Task: estimate the r2SCAN result for cubic RuIrGaAl (F-43m, no. 216).
Answer: states at the Fermi level per eV per atom of its element (Ru 4d) 0.47, states at the Fermi level per eV per atom of its element (Ir 5d) 0.23, states at the Fermi level per eV per atom of its element (Ga 4s) 0.007, states at the Fermi level per eV per atom of its element (Ga 4p) 0.11 and states at the Fermi level per eV per atom of its element (Al 3p) 0.10

Q: What does r2SCAN give for monoclinic Ti8FeCo2 (C2/m, no. 12)?
A: The formation energy is -0.11 eV/atom.

Q: What does r2SCAN give for K2NiF4-type Ba2RuO4 (I4/mmm)?
A: The site moments (Ru) is 1.14 μB.

Q: What does r²SCAN + SOC give for PbBi2CdO6 (R3)?
A: The valence spin splitting is 15 meV and the conduction spin splitting is 86 meV.

Q: What does r2SCAN give for tetragonal Ti5Nb2Co2Pd (P4/mbm, no. 127)?
A: The nearest neighbours (Ti–Co) is 2.35 Å, the nearest neighbours (Ti–Pd) is 2.68 Å and the nearest neighbours (Nb–Co) is 2.85 Å.

Q: What does r2SCAN give for orthorhombic CaIr5Zn7 (Imm2, no. 44)?
A: The states at Fermi level with spin-orbit coupling is 0.63 per eV per atom and the cohesive energy with spin-orbit coupling is 3.71 eV/atom.

Q: What does r2SCAN give for cubic Ti6In2CO (Fm-3m, no. 225)?
A: The unscreened plasma energy of free electrons is 0.99 eV, the lowest plasmon is 14.94 eV, the sunlight absorbed by an opaque piece is 48 %, the daylight through a 10 nm film is 19 % and the mean interband ε2 from 800 to 2500 nm is 31.

Q: What does HSE06 give for BaCuP2O7 (P-1)?
A: The sizes of the largest moments within atomic spheres (Cu) is 0.79 μB.

Q: What does r2SCAN give for orthorhombic Ba3CaSn2 (Ibam, no. 72)?
A: The gap slope with pressure is -141 meV/GPa, the theoretical gap slope with log volume is 2.53 eV, the theoretical least direct gap slope with log volume is 2.53 eV and the hydrostatic bulk modulus is 18.0 GPa.

Task: estimate the r2SCAN result for tetragonal SrMg2Al2 (I4/mmm, no. 139).
Answer: formation energy -0.15 eV/atom

Task: estimate the r²SCAN+rVV10 result for tetragonal Sr10As4O3 (I4/mmm, no. 139).
Answer: mean Bader basin volume (Sr) 20.1 Å³, mean Bader basin volume (As) 47.3 Å³ and mean Bader basin volume (O) 15.4 Å³

Task: estimate the r2SCAN result for tetragonal NbMnNi2 (P4/mmm, no. 123).
Answer: mean Bader basin volume (Nb) 13.2 Å³, mean Bader basin volume (Mn) 11.5 Å³ and mean Bader basin volume (Ni) 12.9 Å³